formula; space group; case; method; energy of the cheapest swap of two unlike atoms [eV]
Li5GaGe2O8; Cc; elements: metals; hybrid DFT (HSE06); 0.94